{"formula": "mercury aluminum selenide HgAl2Se2", "sg": "#166", "xc": "PET-OMAD-S (machine-learned potential)", "remark": "doubtful: it relaxed to a cell whose proportions differ from the given one's by over 8%; without LO-TO splitting", "highest optical phonon frequency at Γ [cm^-1]": 441}